Crystal; Symmetry; Functional; Result
SrLaMg4; F-43m; r²SCAN; "imaginary part of the interband dielectric function at 0.5 eV 93; imaginary part of the interband dielectric function at 0.75 eV 98; imaginary part of the interband dielectric function at 1 eV 49; imaginary part of the interband dielectric function at 1.25 eV 27; imaginary part of the interband dielectric function at 1.5 eV 18; imaginary part of the interband dielectric function at 2 eV 8.4"
NbCo3Ga2; P4/mmm; r²SCAN; "spectral reflectance R(λ) at 450 nm 45 %; spectral reflectance R(λ) at 550 nm 50 %; spectral reflectance R(λ) at 633 nm 49 %; spectral reflectance R(λ) at 650 nm 50 %"
ScTl; P4/mmm; r²SCAN; density of states at the Fermi level with spin-orbit coupling 0.58 per eV per atom
LaZrAu2Ga2; P-6m2; r²SCAN; "La 5d partial density of states at the Fermi level per eV per La atom 1.32; La 4f partial density of states at the Fermi level per eV per La atom 0.088; Zr 4d partial density of states at the Fermi level per eV per Zr atom 1.14; Au 5d partial density of states at the Fermi level per eV per Au atom 0.092; Ga 4s partial density of states at the Fermi level per eV per Ga atom 0.022; Ga 4p partial density of states at the Fermi level per eV per Ga atom 0.22"
CdCl2-type nickel dichloride; R-3m; r2SCAN+U+rVV10 shifted to the HSE06 gap; "ordinary refractive index at 589 nm 1.99; nc(589 nm) 1.91"
Sc3Te4; Cmmm; r2SCAN+rVV10; NN Sc–Te separation 2.87 Å
Na2LiAgSe2; Ibam; r²SCAN; "electron DOS mass mde 0.21 m0; effective density of states for electrons at T = 300 K 2.5e+18 cm⁻³; splitting between the lowest and second-lowest conduction bands 1.86 eV; mh* 0.69 m0; effective hole mass for density of states calculations 0.78 m0; NV (300 K) 1.7e+19 cm⁻³"
Rb2HfS3; Cmcm; HSE06; "calculated Eg^dir 2.83 eV; calculated band gap including spin-orbit coupling 2.83 eV; calculated lowest direct bandgap including spin-orbit interaction 2.83 eV"